First-principles data

Crystal & System & Functional & Remark & Result \\
\hline
OH-terminated amorphous InGaZnO$_4$ (6.9 OH nm⁻²) & O atom (bonded to C, and to Ga of the surface) of intact adsorbed CO2, coverage 0.86 per nm² & HSE06 ΔSCF on r2SCAN+rVV10 geometries & its lab check passed, but had no case like this; one small patch, and a learned potential made the glass; the surface is metastable, as it has a lower form; at best metastable, as a reacted form is lower; a bond of the surface opens & O 1s XPS binding energy referred to the vacuum level of the surface before adsorption and calibrated to a single measured peak 536.77 eV; ΔBE(O 1s) vs. the substrate peak 2.23 eV \\
a free-standing (110) film of 12 cation layers cut from tetragonal (P42/nmc) HfO2 & indexed on a 3.6 × 3.6 × 5.2 Å cell, bare & r2SCAN+rVV10 & not checked against measurements; it may have no barrier to the lower form; only metastable & mean bond distance from surface O to its 2 nearest-neighbor cations 2.01 Å; mean net Bader charge of surface O coordinated to 2 metal atoms -1.27 e; mean bond distance from surface O to its 3 nearest-neighbor cations 2.08 Å; mean net Bader charge of surface O coordinated to 3 metal atoms -1.31 e \\